a mean-field microkinetic model on RPBE//rev-vdW-DF2 (worse than guessing on published processes) run on thermal ALD growth of Mo on Mo(110) with Mo((CH3)3CN)2Cl2 in the first half-cycle and O2 in the second, doses: 10 Pa for 2 s then 100 Pa for 10 s, with 5 s purges (remark: this model missed its lab check; the model has no sink for the precursor's carbon, so any that stays limits growth; saturation is unsure, as dense layers rebuild the surface; no growth of Mo, with solid Mo4O11 favoured; that may be false, as this functional puts deposition too far uphill) finished: net Mo gain per ALD cycle at a substrate temperature of 300 °C = 0.00 atoms/nm², net Mo gain per ALD cycle at a substrate temperature of 400 °C = 0.00 atoms/nm²
a mean-field microkinetic model on RPBE//rev-vdW-DF2 (worse than guessing on published processes) run on thermal MoSi2 ALD cycle MoCl5/purge/SiH4/purge on Si-terminated hex-MoSi2(10-11), doses: 10 Pa for 2 s then 100 Pa for 10 s, with 5 s purges (remark: this model missed its lab check; some by-products' volatility is assumed; saturation is unsure, as dense layers rebuild the surface; no growth of MoSi2; that may be false, as this functional puts deposition too far uphill; the amount may depend on the film's assumed reach) finished: net Mo gain per ALD cycle at a substrate temperature of 300 °C = -0.033 atoms/nm², net Si gain per ALD cycle at a substrate temperature of 300 °C = -0.069 atoms/nm²
a mean-field microkinetic model on optB88-vdW//rev-vdW-DF2 (worse than guessing on published processes) run on thermal ALD of Mo3Si on Si-terminated Mo3Si(110) from MoH2Cp2, then SiHCl3, then H2, doses: 10 Pa for 2 s then 100 Pa for 10 s then 100 Pa for 10 s, with 5 s purges (remark: this model missed its lab check; growth from the precursor alone may be false; the model has no sink for the precursor's carbon, so any that stays limits growth; some by-products' volatility is assumed; no growth of Mo3Si, with solid C favoured; that may be false, as this functional puts deposition too far uphill; not yet steady) finished: net Mo gain per ALD cycle at a substrate temperature of 100 °C = 0.00 atoms/nm², net Si gain per ALD cycle at a substrate temperature of 100 °C = 0.036 atoms/nm²